Simulation summary

DD-r2SCAN predicts that Sb on N's site in wurtzite GaN (P63mc) (in its lowest form at each charge) (remark: not checked against measurements) has a lowest principal elastic dipole moment at charge 0 (positive sign: defect expands the lattice) of 30.9 eV, a median of the three elastic dipole tensor eigenvalues for the defect with charge 0 (positive when the crystal tends to expand) of 30.9 eV and an elastic dipole tensor, max. principal value (q = 0, > 0 for expansion) of 32.0 eV. DD-r2SCAN predicts that N on O's site next to Si on Hf's site in monoclinic HfO2 (P21/c) (in its lowest form at each charge) (remark: not checked against measurements) has a lowest of the three principal elastic dipole components, charge -1, Fermi level pinned to the VBM (positive = lattice dilation) of -3.9 eV, a middle eigenvalue of the elastic dipole tensor, charge state -1, EF at the valence band maximum (positive for lattice expansion) of 3.4 eV and a most positive principal value of the elastic dipole tensor for charge state -1, Fermi level pinned at the VBM (positive for an expansive defect) of 10.6 eV. r²SCAN gives a pair made of Ge replacing Si and the Si vacancy in 4H-SiC (in the lowest form on its migration path) (remark: a rival form or path lies close; the pair may not be bound; the supercell may bias an open shell's anisotropy; not checked against measurements) a lowest principal elastic dipole moment at charge 0 (positive sign: defect expands the lattice) of -21.2 eV, a median of the three elastic dipole tensor eigenvalues for the defect with charge 0 (positive when the crystal tends to expand) of -9.7 eV and an elastic dipole tensor, max. principal value (q = 0, > 0 for expansion) of 6.1 eV. DD-r2SCAN predicts that interstitial O in α-Al2O3 (R-3c) (in its lowest form at each charge) (remark: the supercell may bias an open shell's anisotropy; not checked against measurements) has a lowest of the three principal elastic dipole components, charge +1, Fermi level pinned to the VBM (positive = lattice dilation) of 9.4 eV, a middle eigenvalue of the elastic dipole tensor, charge state +1, EF at the valence band maximum (positive for lattice expansion) of 12.4 eV and a most positive principal value of the elastic dipole tensor for charge state +1, Fermi level pinned at the VBM (positive for an expansive defect) of 28.4 eV. DD-r2SCAN gives a pair made of C replacing N and Li replacing Al in wurtzite AlN (P63mc) (in its lowest form at each charge) (remark: the pair may not be bound; not checked against measurements) a lowest of the three principal elastic dipole components, charge -3, Fermi level pinned to the VBM (positive = lattice dilation) of -11.0 eV, a middle eigenvalue of the elastic dipole tensor, charge state -3, EF at the valence band maximum (positive for lattice expansion) of 28.5 eV and a most positive principal value of the elastic dipole tensor for charge state -3, Fermi level pinned at the VBM (positive for an expansive defect) of 28.5 eV. DD-r2SCAN gives Al on Si's site next to interstitial C in diamond cubic Si (Fd-3m) (in its lowest form at each charge) a lowest of the three principal elastic dipole components, charge -1, Fermi level pinned to the VBM (positive = lattice dilation) of -4.5 eV, a middle eigenvalue of the elastic dipole tensor, charge state -1, EF at the valence band maximum (positive for lattice expansion) of 7.7 eV and a most positive principal value of the elastic dipole tensor for charge state -1, Fermi level pinned at the VBM (positive for an expansive defect) of 19.0 eV. r²SCAN predicts that a pair made of N replacing O and the O vacancy in baddeleyite (ZrO2) (in its lowest form at each charge) (remark: not checked against measurements) has a lowest of the three principal elastic dipole components, charge -1, Fermi level pinned to the VBM (positive = lattice dilation) of -0.8 eV, a middle eigenvalue of the elastic dipole tensor, charge state -1, EF at the valence band maximum (positive for lattice expansion) of 0.2 eV and a most positive principal value of the elastic dipole tensor for charge state -1, Fermi level pinned at the VBM (positive for an expansive defect) of 5.7 eV. HSE predicts that Zn replacing Si in α-quartz SiO2 (in its lowest form at each charge) (remark: depends on the cell's size; not checked against measurements) has a lowest principal elastic dipole moment at charge 0 (positive sign: defect expands the lattice) of -6.9 eV, a median of the three elastic dipole tensor eigenvalues for the defect with charge 0 (positive when the crystal tends to expand) of 7.5 eV and an elastic dipole tensor, max. principal value (q = 0, > 0 for expansion) of 15.6 eV. HSE gives N on the B site in zinc-blende BN (in its lowest form at each charge) (remark: not checked against measurements) a lowest principal elastic dipole moment at charge 0 (positive sign: defect expands the lattice) of -5.6 eV, a median of the three elastic dipole tensor eigenvalues for the defect with charge 0 (positive when the crystal tends to expand) of -5.6 eV and an elastic dipole tensor, max. principal value (q = 0, > 0 for expansion) of 24.4 eV. r²SCAN predicts that N on O's site in HfZrO4 (Pc) (an ordered alloy, in its lowest form at each charge) (remark: the supercell may bias an open shell's anisotropy; not checked against measurements) has a lowest of the three principal elastic dipole components, charge +2, Fermi level pinned to the VBM (positive = lattice dilation) of 4.1 eV, a middle eigenvalue of the elastic dipole tensor, charge state +2, EF at the valence band maximum (positive for lattice expansion) of 7.6 eV and a most positive principal value of the elastic dipole tensor for charge state +2, Fermi level pinned at the VBM (positive for an expansive defect) of 14.0 eV. r²SCAN gives Al on Si's site next to interstitial H in beta-Si3N4 (P63/m) (in its lowest form at each charge) (remark: not checked against measurements) a lowest principal elastic dipole moment at charge 0 (positive sign: defect expands the lattice) of 7.8 eV, a median of the three elastic dipole tensor eigenvalues for the defect with charge 0 (positive when the crystal tends to expand) of 10.5 eV and an elastic dipole tensor, max. principal value (q = 0, > 0 for expansion) of 10.8 eV. HSE gives Ir replacing In in c-In2O3 (in its lowest form at each charge) (remark: not checked against measurements) a lowest principal elastic dipole moment at charge 0 (positive sign: defect expands the lattice) of -7.5 eV, a median of the three elastic dipole tensor eigenvalues for the defect with charge 0 (positive when the crystal tends to expand) of -5.4 eV and an elastic dipole tensor, max. principal value (q = 0, > 0 for expansion) of -5.4 eV.